- 4H-silicon carbide (P63mc): DFT-PBEsol enthalpy of formation -0.25 eV per atom; vs expt.: formation enthalpy -66.6 kJ/mol (4H)
- Ga4Te3S (P3m1), -3% biaxial strain in the (0001) plane: PBE+D3(BJ) lattice strain Δd/d0 of the (0001) planes 1.768 %
- Cr2TiS4 (C2/m), -2% uniaxial strain along [001]: DFT-PBEsol atomic volume 15.8 Å^3/atom
- rutile titanium dioxide (P42/mnm): PW91 calculated bandgap energy 1.88 eV; vs expt.: band gap 3.0 eV (rutile, bulk)